At the a learned potential, at 300 K with vibrations, on a structure that the potential relaxed and DFT didn't level, orthorhombic ScGe (space group Cmcm, #63) shows a vibrationally corrected equilibrium volume at 300 K (machine learning interatomic potential) of 19.01 A^3/atom. At the a learned potential, at 300 K with vibrations, on a structure that the potential relaxed and DFT didn't level, LaMg3Ga2 (space group C2/m) shows a vibrationally corrected equilibrium volume at 300 K (machine learning interatomic potential) of 23.13 A^3/atom. According to a learned potential, at 300 K with vibrations, on a structure that the potential relaxed and DFT didn't, orthorhombic Zn2VO4 (space group Imma, #74) has a vibrationally corrected equilibrium volume at 300 K (machine learning interatomic potential) of 10.64 A^3/atom. At the a learned potential, at 300 K with vibrations, on a structure that the potential relaxed and DFT didn't level, YAg4Al2 (space group I4/mmm) shows a vibrationally corrected equilibrium volume at 300 K (machine learning interatomic potential) of 18.23 A^3/atom. At the a learned potential, at 300 K with vibrations, on a structure that the potential relaxed and DFT didn't level, Cu3SiS4 (space group I-42m) shows a vibrationally corrected equilibrium volume at 300 K (machine learning interatomic potential) of 17.61 A^3/atom.